{"formula": "tetragonal MoB", "case": "(114) facet", "xc": "DFT (r2SCAN)", "work function [eV]": 4.47}
{"formula": "Zr2CuN", "sg": "P63/mmc", "case": "(10-10) surface", "xc": "DFT (r2SCAN)", "work function [eV]": 3.74}
{"formula": "Ni5VGe3", "sg": "#193", "case": "(10-10) facet", "xc": "DFT (r2SCAN)", "work function [eV]": 4.77}
{"formula": "ReIrPt", "sg": "Pnma", "case": "(100) surface", "xc": "r2SCAN+rVV10", "work function [eV]": 5.17}